NO adsorbed on Mo(110) precovered with 1.1 PhMe per nm², supercell area of 1.75 nm²
functional: rev-vdW-DF2
nearest-neighbour N_ads–Mo_surf distance: 1.99 Å
nearest-neighbour O_ads–Mo_surf distance: 2.06 Å
N–O bond distance in the adsorbate: 1.49 Å